DFT results

[r2SCAN+rVV10] Ra2CdAs2 [Cmc21]: net magnetization = 0.00 μB/atom